formula	space group	theory	result	observed
K$_{2}$Pd$_{3}$HfSe$_{6}$	R-3m, no. 166	r2SCAN meta-GGA	mass density 5.64 g/cm^3; decomposition energy ΔE$_{d}$ (compound minus competing phases) 25 meV per atom; cohesive energy (E$_{coh}$) 3.93 eV/atom	-
CsCuHgSnS$_{4}$	C2, no. 5	r2SCAN+rVV10	mass density 4.73 g/cm^3; decomposition energy ΔE$_{d}$ (compound minus competing phases) 38 meV per atom; cohesive energy (E$_{coh}$) 3.31 eV/atom	-
CaWO4	Pbcn	r2SCAN meta-GGA	mass density 5.93 g/cm^3; decomposition energy ΔE$_{d}$ (compound minus competing phases) 32 meV per atom; cohesive energy (E$_{coh}$) 6.41 eV/atom	CaWO4 (I41/a): density 6.062 g/cm³ (293 K)
Mg$_{2}$Ni$_{3}$Cu	R-3m, no. 166	r2SCAN meta-GGA	mass density 6.09 g/cm^3; decomposition energy ΔE$_{d}$ (compound minus competing phases) 19 meV per atom; cohesive energy (E$_{coh}$) 3.68 eV/atom; DOS at the Fermi level 0.71 per eV per atom	-
CdAlAsTe	Pmn2$_{1}$, no. 31	r2SCAN meta-GGA	mass density 5.04 g/cm^3; decomposition energy ΔE$_{d}$ (compound minus competing phases) 66 meV per atom; cohesive energy (E$_{coh}$) 2.98 eV/atom	-
K$_{2}$Ge$_{2}$O$_{3}$	I2$_{1}$3, no. 199	r2SCAN meta-GGA	mass density 3.51 g/cm^3; decomposition energy ΔE$_{d}$ (compound minus competing phases) 57 meV per atom; cohesive energy (E$_{coh}$) 4.17 eV/atom	-
RaAg$_{2}$GeSe$_{4}$	I-42m, no. 121	r2SCAN meta-GGA	mass density 6.21 g/cm^3; decomposition energy ΔE$_{d}$ (compound minus competing phases) 7 meV per atom; cohesive energy (E$_{coh}$) 3.47 eV/atom	-
HfNiAs	R3m, no. 160	r2SCAN meta-GGA	mass density 11.05 g/cm^3; decomposition energy ΔE$_{d}$ (compound minus competing phases) 42 meV per atom; cohesive energy (E$_{coh}$) 5.48 eV/atom; DOS at the Fermi level 0.44 per eV per atom	-
Ta$_{5}$Al$_{3}$C	P6$_{3}$/mcm, no. 193	r2SCAN meta-GGA	mass density 11.95 g/cm^3; decomposition energy ΔE$_{d}$ (compound minus competing phases) 42 meV per atom; cohesive energy (E$_{coh}$) 6.87 eV/atom; DOS at the Fermi level 0.30 per eV per atom	-
YPd$_{2}$Cu$_{6}$Au$_{4}$	Immm, no. 71	r2SCAN meta-GGA	mass density 12.47 g/cm^3; decomposition energy ΔE$_{d}$ (compound minus competing phases) 12 meV per atom; cohesive energy (E$_{coh}$) 4.09 eV/atom; DOS at the Fermi level 0.33 per eV per atom	-
Ga$_{2}$Te$_{3}$	Pnnm, no. 58	r2SCAN+rVV10	mass density 5.46 g/cm^3; cohesive energy (E$_{coh}$) 3.05 eV/atom	Ga2Te3 (F-43m): cohesive energy 3.04 eV per atom (heats of formation); Ga2Te3 (zinc blende, F-43m): density 5.57 g/cm³
Li$_{4}$Sr$_{4}$Sb$_{3}$As	Pmc2$_{1}$, no. 26	r2SCAN meta-GGA	mass density 4.27 g/cm^3; decomposition energy ΔE$_{d}$ (compound minus competing phases) 9 meV per atom; cohesive energy (E$_{coh}$) 3.15 eV/atom	-